With r2SCAN+rVV10, we obtain for AlInP₂(100) [zincblende (110)]/cubic SrZrO₃(100), fit 3 an interfacial work of separation of 1.26 J m⁻², a shortest interatomic distance across the interface of 1.78 Å and an interfacial dipole of 2.03 eV.